crystal & symmetry & theory & mixing energy relative to Li$_{2}$CaMgCl$_{6}$ and Li$_{2}$CaMgBr$_{6}$ in the R3 structure [meV atom⁻¹] \\
\hline
Li$_{2}$CaMgBr$_{4}$Cl$_{2}$ & P1, no. 1 & DFT-LDA & 5.633 \\